Calculated properties

Ta2Co2O6F [Fd-3m] by r²SCAN -> largest atomic spin magnetic moment 2.650 Bohr magnetons
MnAs₂O₆ [P-31m] by PBE0 -> largest atomic spin magnetic moment 4.622 Bohr magnetons